r2SCAN predicts that La2NbO5 (space group I4/m) has a conduction-band effective mass along c of 0.11 m_0.

r2SCAN+U predicts that NiCoCrO4 (space group P41) has an electron eff. mass (ab plane) of 1.6 m_0 and a conduction-band effective mass along c of 3.1 m_0.

r2SCAN predicts that RaFe2S3 (space group Amm2) has a b-axis electron effective mass of 30 m_0, an electron effective mass along a of 32 m_0 and a conduction-band effective mass along c of 39 m_0.

r2SCAN predicts that PdCrO4 (space group Cmmm) has a b-axis electron effective mass of 0.42 m_0, a conduction-band effective mass along c of 1.7 m_0 and an electron effective mass along a of 3.5 m_0.

r2SCAN+U predicts that Na4CoPd3O8 (space group C2/m) has an effective electron mass at 18° to the [101] direction of 0.50 m_0, an effective electron mass at 20° to the [10−1] direction of 1.2 m_0 and a b-axis electron effective mass of 2.5 m_0.

r2SCAN+rVV10 gives In(NH3)F3 (space group Aem2) a conduction-band effective mass along c of 0.52 m_0, a b-axis electron effective mass of 0.54 m_0 and an electron effective mass along a of 0.54 m_0.

r2SCAN+U gives Na3Co2MnO6 (space group C2/m) an electron effective mass at 3° from the a axis of 2.7 m_0, a b-axis electron effective mass of 3.5 m_0 and an electron effective mass in a direction tilted 3 degrees from the perpendicular to the ab plane of 16 m_0.

r2SCAN gives RaCu3O4 (space group Cmmm) an electron effective mass along a of 0.36 m_0.

r2SCAN+U predicts that Li2FeBr4 (space group Cmmm) has a conduction-band effective mass along c of 7.2 m_0 and an electron effective mass along a of 18 m_0.

r2SCAN+U gives V6O7F5 (space group P1) an effective electron mass at 13° to the [1−10] direction of 2.7 m_0, an effective electron mass at 14° to the [11−1] direction of 6.8 m_0 and an effective electron mass at 12° to the [111] direction of 12 m_0.

r2SCAN+rVV10 predicts that RbCu2I3 (space group Cmcm) has an electron effective mass along a of 0.26 m_0, a b-axis electron effective mass of 0.26 m_0 and a conduction-band effective mass along c of 0.33 m_0.

r2SCAN gives LiPbInO4 (space group Imma) a b-axis electron effective mass of 0.34 m_0, a conduction-band effective mass along c of 0.35 m_0 and an electron effective mass along a of 0.37 m_0.